Formula & Case & Theory & Remark & Result \\
\hline
CH3CH(CH3)CH(CH3)CH3* dissociation to CH3CH(CH3)C(CH3)CH3* + H* on the RuAl(110) surface exposing both Al and Ru & - & optB88-vdW//rev-vdW-DF2 & the same calculation in rev-vdW-DF2 missed its lab check & activation barrier from the adsorbed reactant 1.07 eV; energy of the transition state relative to the gas-phase reactant 0.20 eV \\
SiOₓ glass (x = 1.5, simulated as Si44O66) & one Ar atom & r2SCAN+rVV10 & not checked against measurements; the glass is a bond-switching model & solution energy at the lowest site (from the free gas, negative if bound, median over 5 cells) -0.26 eV; solution energy at the lowest site with zero-point energy (from the free gas, negative if bound, median over 5 cells) -0.25 eV \\
conversion of adsorbed Rh(acac)3 into adsorbed Rh(CH3C(O)CHC(CH2)O)(acac)2 plus adsorbed H on Rh(111) covered beforehand with 3.2 C2H5 per nm² & 1.57 nm² cell, acac: acetylacetonate & harmonic transition-state theory on optB88-vdW//rev-vdW-DF2 & the same calculation in rev-vdW-DF2 missed its lab check on clean surfaces' barriers; may be too fast, as any rise to the separated fragments isn't counted & log10 of the forward rate constant in s⁻¹ (200 °C) 7.8; log10 of the forward rate constant in s⁻¹ (300 °C) 8.8; log10 of the forward rate constant in s⁻¹ (400 °C) 9.5 \\
the aqueous cleavage of the Si-N bond of Si(NH2)2(OH)-NH2 (a cluster model of silicon nitride) by F⁻ & 3 further explicit waters, etchant at 1 mol/L, associative path & PBE0-D3(BJ)/SMD//B3LYP-D4 & this method missed its lab check & Gibbs energy of the third intermediate relative to the separated reactants (adduct, 25 °C) 32.3 kJ/mol \\
the second transition state in the aqueous cleavage of the Si-Si bond of SiF3-SiF3 (a cluster model of silicon) by OH⁻ & 3 further explicit waters, etchant at 1 mol/L, associative path; at this point: Si-Si breaks & ωB97M-V/SMD//B3LYP-D4 & - & Si-Si Wiberg bond order (bond to the leaving group) 0.18; intrinsic atomic orbital charge on the central Si 2.04 e; intrinsic atomic orbital charge on the leaving Si 1.04 e \\
CH3CHCH2* dissociation to CH2CHCH2* and H* on the Al/Co-terminated CoAl(110) surface at a preadsorbed AlCl coverage of 6.6 nm⁻² & lateral cell area: 0.91 nm² & harmonic transition-state theory on RPBE//rev-vdW-DF2 & the layer rearranges into a higher form than its reference, and a lower one may exist & log10 of the reaction probability per collision from the gas (300 °C, if the layer doesn't block it) -25.2 \\
Mo(NH3)(PF3)4 adsorbed on Mo/N-terminated β-Mo2N(001) & - & r2SCAN+rVV10//rev-vdW-DF2 & the same calculation in rev-vdW-DF2 missed its lab check; some starts fell apart, so it may be short-lived & formation energy (against Mo(s), HF(g), PH3(g), NH3(g) and H2(g)) -11.08 eV \\
the reaction Rh(cyclo[CCHCHCHCH])* → Rh* + cyclo[CCHCHCHCH]* on Si-terminated MnP-type RhSi(011) (axes b < a < c) precovered with 15.2 Si per nm² & 1.58 nm² cell & harmonic transition-state theory on optB88-vdW//rev-vdW-DF2 & the same calculation in rev-vdW-DF2 missed its lab check on clean surfaces' barriers; the saddle has no imaginary mode on a rigid slab; the surface itself rearranges & log10 of the backward rate constant in s⁻¹ (300 °C, per site at unit coverages) 5.9 \\
H-terminated Si(111) (one H per surface Si atom) & etch step (*Si)2SiBr2 + HBr(g) → (*Si)SiBr3 + *SiH (HBr breaking the Si-Si back bond; once the site has reacted with 1 HBr), 1.15 nm² slab model & r2SCAN+rVV10 & this method missed its lab check on barriers; other bonds change too & activation barrier (from the adsorbed state) 1.89 eV; transition-state energy (relative to the separated reactants) 1.66 eV; reverse barrier 0.39 eV; overall barrier (largest rise from any state to a later one) 1.89 eV \\
the reaction SiCl2I* → SiCl2* + I* on Ni/Si-terminated NiSi(010) (axes b < a < c) & - & rev-vdW-DF2 & - & Si-I distance in the transition state (breaking bond) 3.18 Å; magnitude of the transition state's imaginary frequency (rigid slab) 40 cm-1; net Bader charge on the adsorbate in the transition state -0.29 e; zero-point correction to the forward barrier -0.02 eV \\
polar Pca2_1 Hf0.5Zr0.5O2(001) slab between the Ta faces of two TaC(111) electrodes shorted together & 8 cation planes thick, ordered alloy, rock-salt TaC strained to fit the film, abrupt single-domain model, polarization counted from cubic fluorite, polarized from bottom to top, with one O moved from the film's outermost layer into the electrode at the top interface, one per 79 Å², neutral cell & r2SCAN+rVV10 & not checked against measurements; an electrode reconstructed; the defect may be spread over several sites & distance from the moved O to the nearest C (after relaxation) 2.94 Å \\
bare Al(111) & ordered monolayer of the alcohol C12H26O (R-OH → RO* + ½ H2, R = dodecyl), 3.63 molecules per nm², 1 per cell & r2SCAN+rVV10 on rev-vdW-DF2 geometries & not checked against measurements & work function of the uncoated surface 4.17 eV \\